{"formula": "a-HfO₂ functionalized with OH at 6.7 groups/nm²", "case": "Cl atom (bonded to S; accepting an H bond from O; one of 2 alike) of intact adsorbed SOCl2, surface concentration Γ = 0.84 nm⁻²", "xc": "r2SCAN ΔSCF on r2SCAN+rVV10 geometries", "remark": "its lab check passed, but had no case like this; one small patch, and a learned potential made the glass; at best metastable, as a reacted form is lower; less sure, as electrons probably drifted into a level that the hole pulls down", "core-level Cl 2p3/2 binding energy (from the vacuum level of the adsorbate-free surface, calibrated to one measured line) [eV]": 204.46}
{"formula": "hydroxylated α-Al₂O₃(0001) surface with 15.3 bridging OH groups per nm²", "case": "Cl atom (in Cl5Ga2; bonded to 2 Ga) of the adsorbed product of the step O-H* + Ga2Cl6 → O-Ga2Cl5* + HCl, surface concentration Γ = 0.73 nm⁻²", "xc": "HSE06 ΔSCF on r2SCAN+rVV10 geometries", "remark": "its lab check passed, but had no case like this; the product may have lower forms", "core-level Cl 2p3/2 binding energy (from the vacuum level of the adsorbate-free surface, calibrated to one measured line) [eV]": 203.08}